Simulation summary

crystal & space group & system & functional & remark & result & experiment \\
\hline
Ni5 U1 & F-43m & ε_biax = +4.5% in the (111) plane & BEEF-vdW & without LO-TO splitting & top zone-centre optical mode 363 cm^-1 & - \\
Ca2 Cr1 P3 & P-1 & ε_biax = -2% in the (001) plane & LDA & - & electronic density of states near the Fermi level (within about 0.4 eV) 0.452 states/eV per atom & - \\
C2 Cu1 N2 Se2 & C2/m & under 0.5 GPa & rVV10 & - & calculated band gap 0.00 eV & - \\
Mg1 Se5 Sn4 & I4/m & - & GGA-PBEsol & - & ΔE_f -0.58 eV atom⁻¹ & - \\
Co4 Pt1 Ti1 & F-43m & ε_biax = -1.5% in the (111) plane & GGA-PBEsol & - & electronic density of states near the Fermi level (within about 0.2 eV) 1.498 states/eV per atom; spin polarisation of the electronic states near the Fermi level -68.22 %; largest atomic spin magnetic moment 1.414 Bohr magnetons; MAE (positive for easy axis) 0.089 meV per atom; MAE density (easy axis if positive) 1.217 MJ/m³; m_L (most magnetic element) 0.049 Bohr magnetons & - \\
tetragonal Cu2CdGeSe4 & - & ε_biax = -1.5% in the (100) plane & HSE06 & - & mean atomic volume 23.1 Å³/atom & - \\
Pb7 S5 Se2 & R-3m & - & HSE06 & - & calculated E_g (direct) 0.846 eV & - \\
As1 Cu1 Pd1 Sb1 Sr1 & P4/nmm & - & vdW-DF & doubtful: it includes the strain energy of another functional's geometry & ΔE_f -0.56 eV atom⁻¹ & - \\
Ir2 Pt2 Rh3 & C2/m & - & GGA-PBEsol & - & electronic density of states near the Fermi level (within about 0.2 eV) 1.321 states/eV per atom & - \\
MgB2GeN4 & I-42m & - & GGA-PBEsol & - & mean atomic volume 8.5 Å³/atom & - \\
Al2 C2 Cr1 Nb3 & P3m1 & - & HSE06 & - & calculated band gap 0.00 eV & - \\
F5 Nb1 & P4/n & - & optB88-vdW & doubtful & hole eff. mass (directional harmonic avg.) 8.617 m0 & - \\
ordered Al0.5In0.5Bi2Se4 & P2/m & ε_[100] = +1%, uniaxial & r²SCAN & - & mean atomic volume 27.6 Å³/atom & - \\
CsMg2Cu2As3 & Pmmm & at 0.5 GPa & r²SCAN & - & mean atomic volume 23.1 Å³/atom & - \\
Cu4 Eu1 Sn2 & I4/mcm & - & HISS & - & mean atomic volume 18.5 Å³/atom & - \\
Ni2Cu4Al9 & P-3m1 & at 10 GPa & r²SCAN & - & a-axis length 3.990 angstrom; c 14.38 angstrom; density 5.146 g/cm^3; mean nearest-neighbour distance 2.370 angstrom; min. Ni–1NN distance 2.349 angstrom; longest Ni–X distance (X = first-shell neighbor) 2.695 angstrom & - \\
TiMo2Ni & R-3m & - & HSEsol & - & calculated band gap 0.00 eV & - \\
Cd1 Cr2 O6 V1 & R3 & R3 site ordering, fraction of unlike pairs = 12% & SOGGA11 & - & net spin moment 0.70 μB/atom & - \\
Ni3 Sn4 & C2/m & ε_[100] = -2.4%, uniaxial & HSE06 & - & calculated band gap 0.00 eV & unstrained Ni3 Sn4 (C2/m): band gap = 0 eV (metallic, no gap) \\
ordered Hg0.5Mg0.25Zn0.25Se & Aem2 & - & HSE06 & - & ΔE_f -0.72 eV atom⁻¹ & - \\
Co1 V1 & Pm-3m & ε_[110] = -1%, uniaxial & GGA-PBEsol & - & electronic density of states near the Fermi level (within about 0.2 eV) 1.091 states/eV per atom; mean Fermi velocity ⟨v_F⟩ 2.559 10⁵ m/s; spin polarisation of the electronic states near the Fermi level 66.06 %; largest atomic spin magnetic moment 1.171 Bohr magnetons; MAE (positive for easy axis) -0.001 meV per atom; MAE density (easy axis if positive) -0.020 MJ/m³ & - \\
Al7P6Sb & Cm & +1.5% uniaxial strain along [010], other dimensions held & BEEF-vdW & - & hole eff. mass (directional harmonic avg.) 0.381 m0 & - \\
Hf6Bi2P & P-62m & - & GGA-PBEsol & - & mean atomic volume 20.8 Å³/atom & - \\
ordered CdW0.5Mo0.5N2 & P-6m2 & - & r²SCAN & - & a-axis length 2.972 angstrom; c 11.92 angstrom; density 10.21 g/cm^3; mean nearest-neighbour distance 2.200 angstrom & - \\